Calculated properties

[LDA] Si8C7Ge (space group Pm) (remark: doubtful: it includes the strain energy of another functional's geometry): formation energy = -0.05 eV per atom